{"formula": "aqueous-phase scission of the Si-O linkage by HF₂⁻ in the Si(CH₃)(OH)₂-OH cluster representing an organosilicate low-κ dielectric", "case": "microsolvated by 3 extra waters, 1 mol/L etchant, associative route", "xc": "LC-ωPBE-D3(BJ)/SMD//B3LYP-D4", "remark": "this method missed its lab check", "ΔG‡ at 25 °C (maximum rise in G from the reactants or any prior minimum) [kJ/mol]": 70.9, "log10 k (Eyring, per bond, k in s⁻¹, 25 °C, 1 M etchant)": 0.4}
{"formula": "dissociation of adsorbed AlH(CH₃)₂ into adsorbed Al(CH₃)₂ and H on the Al/Ir-terminated IrAl(110) surface", "xc": "RPBE//rev-vdW-DF2", "remark": "this method puts whole depositions too far uphill; a bond is so stretched that an adsorbate may be little more than its pieces", "reaction energy for separately adsorbed reactants and products [eV]": 0.06}
{"formula": "amorphous indium gallium oxide with an atomic In:Ga ratio of 1:1", "case": "In atom (bonded to 6 O; 3.39 Å from the defect) at interstitial H (charge +1; as a hydroxyl; nearest metals In at 2.7 Å, In at 2.7 Å, In at 2.7 Å, Ga at 3.0 Å and In at 3.3 Å)", "xc": "r2SCAN meta-GGA", "remark": "not checked against measurements; a learned potential made the glass; without the cell's charged background, about 0.2 eV higher per unit of positive charge; with the core hole its sign may differ", "In 1s XPS binding energy shift (initial-state approximation) referenced to the mean of all In sites in the defect-free film [eV]": -0.24, "initial-state contribution to the In 1s binding energy shift, referenced to the same atom with no defect present [eV]": -0.10}
{"formula": "CHCCO on Cu(111)", "xc": "optB88-vdW//rev-vdW-DF2", "remark": "the same calculation in rev-vdW-DF2 missed its lab check", "formation energy (gas-phase references: CH₄, H₂O, H₂) [eV]": 5.69}
{"formula": "amorphous SiO₂ with a surface OH density of 4.1 nm⁻²", "case": "etch step (*O)SiF3 + CH3F(g) → *OCH3 + SiF4(g) (CH3F breaking the last Si-O back bond; once the site has reacted with 2 HF), initial d(Si-F) = 1.56, 1.57, 1.57 Å and d(Si-O) = 1.60 Å at the reacting Si, 1.60 Å bond broken, cell area 1.45 nm²", "xc": "HSE06-D3(BJ)//r²SCAN+rVV10", "remark": "one patch of a glass that a learned potential made; one site of one small amorphous model; the surface is metastable, as it has a lower form", "calculated band gap of the thin slab before the reaction step, including surface states [eV]": 7.52, "highest occupied orbital energy of the initial slab on the absolute vacuum scale [eV]": -9.15, "lowest unoccupied level of the slab relative to the vacuum level before reaction [eV]": -1.62, "calculated gap between the highest occupied and lowest unoccupied levels of the thin slab at the TS, including surface states [eV]": 4.31, "calculated HOMO–LUMO gap of the thin slab after the step (including surface states, any gaseous product removed) [eV]": 7.22, "slab HOMO energy vs. vacuum after reaction, with any gas-phase product removed [eV]": -8.56}
{"formula": "pristine (111) facet of Ir", "case": "ordered monolayer of the phosphonic acid C8H19O3P (R-PO(OH)2 → RPO3H* + ½ H2, R = octyl), molecular coverage 3.93 nm⁻², 1 per periodic cell", "xc": "rev-vdW-DF2", "remark": "not checked against measurements; a thicker slab probably binds a little more strongly", "reaction energy per molecule relative to the uncoated surface and gas-phase molecules (negative = favorable) [eV]": -1.91, "area-normalized reaction energy with respect to the uncoated substrate and the vapor (negative values favorable) [eV/nm²]": -7.5}
{"formula": "clean C54-TiSi₂(001)", "case": "reaction [C4H9S]* + MoCl5 → Cl* + [C4H9S]MoCl4 at a full inhibitor layer of butanethiol (bound by BuSH → C4H9S* + H*; 5.1 per nm²), surface cell area 1.57 nm²", "xc": "optB88-vdW//r²SCAN+rVV10", "remark": "not checked against measurements; from a constrained structure, not a true saddle; other bonds change too; the adsorbed precursor is ionized, so this holds only at about one per cell; the slab has a lower form", "E_a from the adsorbed state [eV]": 1.52}
{"formula": "the gas-phase reaction Te(NMe2)2 + NH3 → Te(NH2)(NMe2) + HNMe2", "xc": "CCSD(T)//PBE0-D3(BJ)", "remark": "not checked against measurements", "ΔH_rxn at 298 K [kJ/mol]": 14.2}
{"formula": "InGaZnO₄ in the amorphous phase", "case": "O atom (neighbours Ga at 1.85 Å (which has 4 O), In at 2.12 Å (5 O), In at 2.15 Å (5 O); 3.63 Å from the defect) at an O vacancy holding two H (charge 0; as two H on metals; the missing O was bonded to 3 In and 1 Ga; nearest metals Ga at 1.7 Å, In at 2.1 Å, In at 2.3 Å, In at 2.6 Å and Zn at 3.4 Å)", "xc": "HSE06 on r²SCAN geometries", "remark": "such values missed their lab check; a learned potential made the glass", "¹⁷O QCC (C_Q) [MHz]": 4.68, "asymmetry η_Q of the quadrupole coupling tensor": 0.40}
{"formula": "amorphous phase of In-Ga-Zn-O with 10:1:1 cation stoichiometry", "case": "O atom (neighbours Zn at 1.99 Å (which has 5 O), In at 2.00 Å (5 O), In at 2.05 Å (5 O)), no defects, quench #2, broadening = 1 eV, energy calibrated to expt. ZnO peak", "xc": "r²SCAN with a full core hole", "remark": "not checked against measurements; a learned potential made the glass", "cross section at the 1st of 5 maxima in the O K-edge NEXAFS spectrum [Mb]": 0.72, "peak absorption cross section at the oxygen K edge (2nd peak out of 5) [Mb]": 0.68, "oxygen K-edge X-ray absorption cross section at peak 3 of 5 [Mb]": 0.65, "oxygen K-edge X-ray absorption cross section at peak 4 of 5 [Mb]": 0.71, "oxygen K-edge X-ray absorption cross section at peak 5 of 5 [Mb]": 0.58}
{"formula": "polar orthorhombic HfO₂ whose cation sites are 3.12% Y and 3.12% Sc, with 1.56% of the O sites vacant to compensate", "case": "stress-free, Hf₃₀YScO₆₃ SQS supercell, one configuration", "xc": "r²SCAN+rVV10", "cell volume normalized per cation site [Å3]": 33.34, "mean polar off-site displacement of the anion sublattice from fluorite [Å]": 0.272}
{"formula": "near-interface Si dangling bond with two Si and one Ge back-bonds in the HfO₂/SiO₂/Si-strained Si₀.₇₅Ge₀.₂₅(001) stack", "case": "0.4 Å into the Si0.75Ge0.25 from interface 1, the upper (001) face of Si0.75Ge0.25 against SiO2, total charge 0, reaction: Si-H → bare Si + H in a nearby bond", "xc": "HISS + transition-state theory with a kT/h prefactor", "remark": "one path at one site in one model; the same calculation in HSE06 missed its lab check", "log10 k_f (k_f in s⁻¹, ZPE-corrected) at 125 °C": -22.2, "log10 k_f (k_f in s⁻¹, ZPE-corrected) at 400 °C": -7.6}
{"formula": "5-layer stack of BN in Ab Ca Bc Ca Ac stacking", "case": "stacking sequence read from the bottom up, capital letters denote anions", "xc": "DFT-LDA", "remark": "not checked against measurements", "absolute VBM position (referenced to the vacuum above) [eV]": -6.035, "conduction-band minimum (CBM) measured from the upper-surface vacuum level [eV]": -1.983}
{"formula": "β-Si₃N₄(0001), surface coverage 6.0 NH₂ nm⁻² and 6.0 NH nm⁻²", "case": "reaction N-H* + SiH3(NiPr2) → N-SiH3* + HNiPr2 (first ligand exchange), 1.50 nm² supercell", "xc": "RPBE//r²SCAN+rVV10", "remark": "r2SCAN+rVV10 missed its lab check on barriers", "activation barrier from the adsorbed state [eV]": 1.68, "apparent barrier referenced to separated reactants [eV]": 2.08, "reverse barrier from the adsorbed products [eV]": 1.94, "overall energy barrier including desorption (largest rise from any state to a later one) [eV]": 2.08}
{"formula": "unsupported (001) nanosheet comprising 6 cationic layers of orthorhombic Pca21-HfO₂", "case": "polar c axis, +3% in-plane biaxial strain, 1 OH⁻ on the P+ face and 1 H⁺ on the P− face per 28 Å²", "xc": "r²SCAN on r²SCAN+rVV10 geometries", "remark": "not checked against measurements", "surface energy γ (mean of both faces, relative to the equally strained crystal and free H2O at 0 K) [J m⁻²]": 1.32, "energy relative to the bulk monoclinic (P21/c) phase without strain and free H2O at 0 K [meV per cation]": 513.6, "excess energy of the equally strained parent bulk over the zero-strain bulk monoclinic polymorph (P21/c) [meV per cation]": 132.0}
{"formula": "two-atom system of uncharged H and Zr in free space", "case": "state: lowest found, energy reference: free atoms", "xc": "scalar-relativistic r²SCAN", "remark": "not checked against measurements; r2SCAN's free Zr atom has a configuration that isn't the lowest in CCSD(T)", "pair interaction energy at an interatomic distance of 0.4 Å [eV]": 196.8, "pair interaction energy at an interatomic distance of 0.45 Å [eV]": 147.7, "pair interaction energy at an interatomic distance of 0.5 Å [eV]": 111.5, "pair interaction energy at an interatomic distance of 0.6 Å [eV]": 64.85, "pair interaction energy at an interatomic distance of 0.7 Å [eV]": 38.82, "pair interaction energy at an interatomic distance of 0.8 Å [eV]": 23.69}
{"formula": "CoSi2", "sg": "Fm-3m", "case": "Mg on Si's site", "xc": "RPBE on r²SCAN geometries", "remark": "not checked against measurements", "heat of solution of magnesium (references: bulk Mg and bulk Si) [eV]": 1.36}
{"formula": "first activated complex formed as HF splits the tin–oxygen bond of Sn(OH)₃-OSn(OH)₃ (a cluster mimicking SnO₂) in aqueous solution", "case": "1 further explicit water, etchant at 1 mol/L, a path on which the metal first binds the new group; at this point: Sn-F forms and H transfer", "xc": "B3LYP-D4/C-PCM", "Sn–O distance to the leaving group [Å]": 2.043, "imag. freq. (abs. value) [cm^-1]": 35, "r(Sn–F, forming) [Å]": 2.989, "∠(incoming group···central atom–leaving group) [°]": 77}
{"formula": "an adatom of W on free-standing monolayer 2H-WTe2", "xc": "r²SCAN+rVV10 with spin–orbit coupling", "remark": "the same atoms are lower as another defect; such values missed their lab check", "(+1/0) defect level above the top of the valence band [eV]": -0.08, "(+1/0) defect level below the bottom of the conduction band [eV]": 0.94, "(+1/0) transition level referenced to vacuum [eV]": -4.67}
{"formula": "gas-phase dissociative electron attachment e⁻ + WF5(SMe) → WF4(SMe) + F⁻", "xc": "ωB97M-V//ωB97X-D3(BJ)", "remark": "not checked against measurements", "thermochemical reaction threshold ΔE(0 K) [eV]": 0.70}
{"formula": "amorphous phase of In-Ga-Zn-O with 2:1:1 cation stoichiometry", "case": "O atom (bonded to 1 In, 1 Ga and 1 Zn at 1.80 to 2.07 Å), quenched structure 1, no defects", "xc": "HSE06 on r²SCAN geometries", "remark": "such values missed their lab check; a learned potential made the glass; the sign means little, as η is near 1", "¹⁷O QCC (C_Q) [MHz]": 4.38}
{"formula": "gas-phase dissociation BBr3(NCMe) → BBr3 + MeCN", "case": "NCMe: acetonitrile", "xc": "ωB97M-V//ωB97X-D3(BJ)", "remark": "not checked against measurements", "bond dissociation energy at 0 K [eV]": 0.46}
{"formula": "N–N pair (neutral atoms, isolated)", "case": "lowest-energy electronic state found", "xc": "scalar-relativistic r²SCAN", "HOMO energy at 0.25 Å [eV]": -3.55, "HOMO energy at 0.3 Å [eV]": -3.46, "HOMO energy at 0.35 Å [eV]": -3.41, "HOMO energy at 0.4 Å [eV]": -2.45, "HOMO energy at 0.45 Å [eV]": -3.85, "HOMO energy at 0.5 Å [eV]": -7.27}
{"formula": "reaction Mo(C6H6)* + O* → Mo(cyclo[CCHCHCHCHCH])* + OH* on Mo(110)", "xc": "harmonic transition-state theory on r²SCAN+rVV10//rev-vdW-DF2", "remark": "the same calculation in rev-vdW-DF2 missed its lab check on barriers", "log₁₀(k_1/s⁻¹), forward step, per site with θ = 1 for each adsorbed reactant, T = 200 °C": -2.7, "log₁₀(k_1/s⁻¹), forward step, per site with θ = 1 for each adsorbed reactant, T = 300 °C": 0.0, "log₁₀(k_1/s⁻¹), forward step, per site with θ = 1 for each adsorbed reactant, T = 400 °C": 1.9, "log10 of the reverse reaction rate per site in s⁻¹ at unit coverages and 300 °C": 6.3}